- CuPt-ordered In₂PAs: r2SCAN meta-GGA minimum optical phonon frequency ω_min at the Γ point (imaginary modes negative) 49.29 cm^-1, mean phonon thermal conductivity κph at a temperature of 300 K 36.83 W m-1 K-1, phonon thermal conductivity perpendicular to the c-axis at 300 K 35.71 W m-1 K-1, phonon thermal conductivity along the c-axis at 300 K 39.05 W m-1 K-1, mean phonon thermal conductivity κph at 300 K, excluding phonon-isotope scattering 36.94 W m-1 K-1
- hexagonal C₆N₆O₃ (space group P6₃/m): rVV10 minimum optical phonon frequency ω_min at the Γ point (imaginary modes negative) 61.91 cm^-1
- tetragonal MgSc₃Mn₂ (space group P4/mmm): r2SCAN meta-GGA (remark: doubtful: it relaxed to a cell whose proportions differ from the given one's by over 8%) minimum optical phonon frequency ω_min at the Γ point (imaginary modes negative) 104.7 cm^-1
- Si (space group Ia-3), +3% uniaxial strain along [001], other dimensions held: DFT (PBEsol) (remark: doubtful: differences from other cells or methods may come from unequal k-meshes, smearings or other settings) minimum optical phonon frequency ω_min at the Γ point (imaginary modes negative) 151.9 cm^-1